Calculated properties

Compound, Symmetry, Case, Theory, Remark, Result, measured
PtNiAl3 (11-20) surface, P3m1, t_film = 6.2 Å, DFT (LDA), -, density of states within about 0.2 eV of the Fermi level 0.397 states/eV per atom, -
TiWSi4 (110) surface, F222, t_film = 4.0 Å, DFT-PBEsol, -, work function 4.29 eV, -
FeNiB2, -, "(010) film, about 9 Å thick (on the ordered crystal's own axes), with Co for the outermost Fe", DFT-PBE, -, density of states within about 0.2 eV of the Fermi level 0.488 states/eV per atom, -
alumotantite (AlTaO4), -, "(010) surface, t_film = 5.6 Å", DFT-PBEsol, -, ionization potential 7.54 eV, -
FePd2Ni4 (100) surface, C2/m, t_film = 8.5 Å, EAM (force field), -, surface energy 1.84 J/m², -
scheelite-type LuVO4 (001) surface, -, t_film = 5.5 Å, vdW-DF2, -, ionization potential 7.66 eV, -
CdPSe3, R-3, -, rev-vdW-DF2, -, lattice constant a 6.563 Å; lattice constant c 20.07 Å; density 5.061 g/cm³; mean distance to the nearest neighbour 2.341 Å; mean spacing of the layers 6.689 Å, "a = 6.49 Å (rhombohedral), density = 5.03 g/cm³ (rhombohedral, experimental density)"
InGaO3, R-3, -, vdW-DF-C09, -, calculated widest gap near the Fermi level 1.304 eV; calculated gap between filled and empty levels 1.304 eV, "InGaO3 (β-Ga2O3 type, C2/m): band gap = 3.3 eV (approximate)"
ordered Ga0.375Al0.625As, P3m1, "neutral interstitial oxygen atom (O_i), vs. pure elements, 48 atoms/cell", SevenNet-0 (machine-learned potential), -, defect formation energy -1.23 eV, -
Ag5CuSn2, Pm, -, DFT-r2SCAN, -, energy of formation 0.06 eV per atom, -
delafossite PdCoO2, R-3m, "aluminum incorporated on the cobalt sublattice (Al_Co), 1-in-7 replacement", DFT (LDA), doubtful: it includes the strain energy of another functional's geometry, substitution energy -4.76 eV, -
Pb3SnO4, Pmm2, "sheet, 1 layer", HSE06@PBE, -, calculated band gap 3.27 eV, -